Within ωB97M-V//r²SCAN+rVV10, ZnEt2 adsorbed on fluorinated α-Al2O3(1-102), with 8.2 terminal F and 8.2 bridging F per nm² (coverage 0.82 per nm², reacted: split into ZnC2H5 (on F) and C2H5 (on Al), 1 Zn-C bond opened) (remark: not checked against measurements; the surface is metastable, as it has a lower form; other products may be lower) is found to have a reactive adsorption energy from the gas (negative if exothermic) of -2.50 eV. Within DFT (PBEsol), the band of the symmetric Si-N stretch of N bonded to Hf and two Si (mixed with the Si-N stretch of NH bonded to Hf and Si; one mode per cell) at the reacting site after the step N-H* + N-Hf(NH2)3* → (N)2Hf(NH2)2* + NH3 (earlier: HfCl4 binds at N-H and loses Cl as HCl, then NH3 replaces the grafted group's Cl with NH2, releasing HCl (three times)) on β-Si$_3$N$_4$(0001) functionalized with NH$_2$ at 6.0/nm² and NH at 6.0/nm² (1.5 nm² cell) (remark: the product may have lower forms) is found to have a mean length of the stretching bonds of 1.680 Å. Zn on Ga's site next to interstitial H in zinc-blende GaP (F-43m) (charge -1, spin 1/2, about Cs symmetry, nucleus: Zn with 4 P at 2.33 to 2.42 Å and 1 H at 2.44 Å, part of the defect, 3.89 Å from the atom with the most spin) was studied in r²SCAN on HSE06 geometries (remark: this charge is never the stable one), where its quadrupole coupling eQVzz/h of ⁶⁷Zn equals 12.1 MHz and its net spin on the atom (in its Voronoi cell) equals 0.034 electrons. Within G0W0@ωB97X-D3(BJ)//ωB97X-D3(BJ), gaseous ICl (name: iodine monochloride) is found to have a binding energy of occupied level 1 (counted from the highest, with levels of like energy grouped) of 10.2 eV, a binding energy of occupied level 2 (counted from the highest, with levels of like energy grouped) of 13.1 eV and a binding energy of occupied level 3 (counted from the highest, with levels of like energy grouped) of 14.3 eV. Within TASK, interstitial hydrogen near the interface between amorphous SiO$_2$ and monolayer MoS$_2$ (0.4 Å into the monolayer MoS2 from interface 1, bonded to 1 O at charge +1, bonded to 1 S at charge -1) (remark: one site in one model; shallow levels aren't counted; its depth differs with its charge) is found to have a stable charge with the Fermi level at the VBM of monolayer MoS2 of 1 e and a stable charge with the Fermi level at the CBM of monolayer MoS2 of -1 e. Within hybrid DFT (HSE06), an O vacancy with 2 H atoms added near the interface between Si$_4$O$_5$N$_2$ and Si(001) (0.6 Å into the Si from interface 2) (remark: one site in one model; a metastable level; this method missed its lab check) is found to have a transition level above valence band of Si (+2/+1) of 0.58 eV. The reaction BCl3(g) + H* → BCl2* + HCl(g) (exchange with a surface group; the two bonds swap partners) at a surface Sn atom next to Ge on Ge(001)-(2×1)-H surface (2.56 nm² cell) was studied in transition-state theory on rev-vdW-DF2//r²SCAN+rVV10 (remark: not checked against measurements), where its log10 of the rate of crossing the barrier in s⁻¹ (from the gas at 1 Torr, per free site, 300 °C) equals -6.5, its log10 of the rate of crossing the barrier in s⁻¹ (from the gas at 1 Torr, per free site, 400 °C) equals -5.2, its log10 of the rate of crossing the barrier in s⁻¹ (from the gas at 1 Torr, per free site, 500 °C) equals -4.2, its log10 of the rate constant of crossing the barrier in s⁻¹ (from the adsorbed state, 300 °C) equals 1.9, its log10 of the rate constant of crossing the barrier in s⁻¹ (from the adsorbed state, 400 °C) equals 3.6 and its log10 of the rate constant of crossing the barrier in s⁻¹ (from the adsorbed state, 500 °C) equals 4.9. Within B3LYP-D4/C-PCM with 12 explicit outer waters, the aqueous species Sn(C$_3$H$_4$N$_2$)$_2$(H$_2$O)$_2$²⁺ (seesaw, singlet, ligand bound by 2 ring N, protonated at ring N ×2; ligand, in any protonation state: imidazole) is found to have a mean bond length from Sn to the ligand's ring N of 2.259 Å, a mean bond length from Sn to water of 2.442 Å, a number of hydrogen bonds donated to the outer waters of 6 and a number of hydrogen bonds accepted from the outer waters of 1. Within PBEsol on HSE06 geometries, the N$_\text{O}$–N$_\text{O}$ center in hexagonal La$_2$O$_3$ (P$\bar{3}$m1) (charge +1, spin 1/2, on the O site with 6 La at a mean 2.73 Å and the O site with 4 La at a mean 2.39 Å, about Cs symmetry, nucleus: N with 1 N at 1.36 Å and 3 La at 2.34 to 2.50 Å, part of the defect, 1.36 Å from the atom with the most spin) (remark: this charge is never the stable one) is found to have an isotropic ¹⁴N hyperfine coupling a of 4.49 MHz, an axial ¹⁴N hyperfine coupling b (A∥ = a + 2b) of 16.7 MHz, a quadrupole coupling eQVzz/h of ¹⁴N of -3.77 MHz and a net spin on the atom (in its Voronoi cell) of 0.369 electrons. The band of the Si-O stretch of OH bonded to In and Si (mixed with the motion of the slab's own bonds; one mode per cell) at the reacting site before the step In-O-H* + HfCl4 → In-O-HfCl3* + HCl (earlier: InMe3 binds at O-H and loses Me as CH4, then H2O replaces the grafted group's Me with OH, releasing CH4 (twice)) on α-cristobalite SiO2(101) with 4.9 single silanols per nm² (1.6 nm² cell) was studied in r²SCAN+rVV10 (remark: such values missed their lab check in r2SCAN+rVV10), where its harmonic wavenumber equals 819 cm-1. A Ga atom (bonded to 4 O at 1.79 to 1.92 Å) in non-crystalline In-Ga oxide of metal composition In:Ga = 1:2 (defect-free, quenched sample 4) was studied in LAK on r²SCAN geometries (remark: such values missed their lab check; a learned potential made the glass), where its quadrupole coupling C_Q of ⁷¹Ga equals -24.2 MHz. Within hybrid DFT (HSE06), a Pd$_\text{i}$ center in c-BN (in the lowest form on its migration path) (remark: not checked against measurements) is found to have a lowest principal value of the elastic dipole (positive if it expands the crystal) (charge 0) of 41.0 eV, a middle principal value of the elastic dipole (positive if it expands the crystal) (charge 0) of 45.7 eV and a highest principal value of the elastic dipole (positive if it expands the crystal) (charge 0) of 80.0 eV.